Simulation summary

rev-vdW-DF2 gives the reaction Ir(C2H4)2(Cp)* → Ir(cyclo[CCHCHCHCH])(C2H4)2* + H* on Ir(211) precovered with 5.5 H per nm² (1.82 nm² cell) (remark: this method missed its lab check on clean surfaces' barriers) an activation barrier relative to the adsorbed reactant of 0.95 eV and a saddle-point energy with respect to the gaseous reactant of -1.78 eV. RPBE//rev-vdW-DF2 gives cleavage of chlorine from surface-bound CH₃Cl, with CH₃ and Cl both staying adsorbed, on θ-CuAl₂(001) terminated by aluminum an activation barrier relative to the adsorbed reactant of 0.46 eV and a saddle-point energy with respect to the gaseous reactant of 0.51 eV. r2SCAN+rVV10//rev-vdW-DF2 gives the reaction CHCC* → CH* + C2* on Si-terminated CoSi2(111) precovered with 8.1 O per nm² (1.12 nm² cell) (remark: the same calculation in rev-vdW-DF2 missed its lab check on clean surfaces' barriers; the surface itself rearranges; the layer rearranges into a lower form than its reference; an adsorbed state may be short-lived; the layer has a lower arrangement that the search missed; the barrier may be too high, as the path starts above the reactants' lowest state; counts from the reactant's rearranged layer; the top may be too high, as its layer is in a higher form than the reactant's; the search may have missed a lower arrangement of the layer; may include a further rebuilding of the surface) an activation barrier relative to the adsorbed reactant of 2.13 eV and a reverse activation barrier from the separately adsorbed products of 0.46 eV. optB88-vdW//rev-vdW-DF2 predicts that the elementary step cyclo[CH₂CH₂CH₂CHCH]* → cyclo[CH₂CH₂CHCHCH]* + H* on ScSi(010) (Sc/Si termination, lattice parameters c < a < b) (remark: the same calculation in rev-vdW-DF2 missed its lab check; the program warned about an electronic state) has an activation barrier relative to the adsorbed reactant of 0.67 eV and a saddle-point energy with respect to the gaseous reactant of -0.28 eV. rev-vdW-DF2 gives the reaction Ru(acac)2(CO)2* → Ru(acac)(CO)2* + acac* on Ru(0001) precovered with 1.3 acac per nm² (1.59 nm² cell, acac: acetylacetonate) (remark: this method missed its lab check on clean surfaces' barriers; the barrier may be too high, as the path starts above the reactants' lowest state; the saddle is mainly another motion than the bond's breaking) an activation barrier relative to the adsorbed reactant of 1.14 eV. r2SCAN+rVV10//rev-vdW-DF2 gives the reaction Al(N(CH3)2)2(EtCp)* → Al(N(CH3)2)2* + (EtCp)* on Al-terminated RuAl(100) (remark: the same calculation in rev-vdW-DF2 missed its lab check) an activation barrier relative to the adsorbed reactant of 0.63 eV and a saddle-point energy with respect to the gaseous reactant of -2.65 eV. RPBE//rev-vdW-DF2 gives the reaction SiH3I* → SiH3* + I* on Si-terminated NiSi2(111) (remark: the reactant is unbound in this method, so this means little) an activation barrier relative to the adsorbed reactant of 0.48 eV. RPBE//rev-vdW-DF2 predicts that the reaction cyclo[C(CCH2)CHCHCHCH]* → cyclo[C(CCH2)CCHCHCH]* + H* on Ru/Si-terminated CsCl-type RuSi(110) (remark: the barrier may be too low, as DFT didn't follow the whole path) has an activation barrier relative to the adsorbed reactant of 0.79 eV and a saddle-point energy with respect to the gaseous reactant of 0.17 eV. r2SCAN+rVV10//rev-vdW-DF2 predicts that the reaction N(CH3)3* → CH3N(CH2)CH3* + H* on Al/Rh-terminated RhAl(110) (remark: the same calculation in rev-vdW-DF2 missed its lab check) has an activation barrier relative to the adsorbed reactant of 0.76 eV and a saddle-point energy with respect to the gaseous reactant of -0.37 eV. r2SCAN+rVV10//rev-vdW-DF2 gives the reaction Al(CH3CH(CH2)CH3)2(CH3CH(CH3)O)* → Al(CH3CH(CH2)CH3)2* + CH3CH(CH3)O* on Al-terminated γ-TiAl(110) (remark: the same calculation in rev-vdW-DF2 missed its lab check; the slab's lower magnetic state isn't used) an activation barrier relative to the adsorbed reactant of 0.87 eV and a saddle-point energy with respect to the gaseous reactant of -1.40 eV. rev-vdW-DF2 gives Mo(NH₂)F₄* → Mo(HF)(NH)F₃* on the Mo/N-terminated β-Mo₂N(001) surface (remark: this method missed its lab check) an activation barrier relative to the adsorbed reactant of 1.48 eV. r2SCAN+rVV10//rev-vdW-DF2 gives *CH₃CH(CH₃)O → *CH₃C(CH₃)O + *H over W(110) (remark: the same calculation in rev-vdW-DF2 missed its lab check) an activation barrier relative to the adsorbed reactant of 0.82 eV. r2SCAN+rVV10//rev-vdW-DF2 gives the surface reaction CCCHCC_ads → CHCC_ads + C2_ads at the Al/Ni-terminated (110) surface of NiAl (remark: the same calculation in rev-vdW-DF2 missed its lab check) an activation barrier relative to the adsorbed reactant of 1.71 eV. RPBE//rev-vdW-DF2 gives the reaction Al(C2H5)2(MeCp)* → Al(C2H5)2* + (MeCp)* on Al/Sc-terminated Al3Sc(111) an activation barrier relative to the adsorbed reactant of 0.11 eV and a saddle-point energy with respect to the gaseous reactant of 0.20 eV. rev-vdW-DF2 predicts that the reaction Al(CH3)2Cl* → Al(CH3)Cl* + CH3* on Al/Co-terminated CoAl(110) precovered with 1.9 (EtCp) per nm² (slab area 1.6 × 10⁻¹⁴ cm² per cell) (remark: this method missed its lab check on clean surfaces' barriers; the program warned about an electronic state; it may split as it lands) has an activation barrier relative to the adsorbed reactant of 0.36 eV. rev-vdW-DF2 gives decomposition of adsorbed Mo(C₂H₅)F₄ to adsorbed MoF₄ and adsorbed C₂H₅ on the Mo(110) surface (remark: this method missed its lab check; DFT didn't follow the whole path) an activation barrier relative to the adsorbed reactant of 0.22 eV.